Simulation summary

Q: What does AM05 give for ordered Mg0.2Hg0.4Zn0.4O (C2/m)?
A: The density of states within about 0.2 eV of the Fermi level is 0.075 states/eV per atom.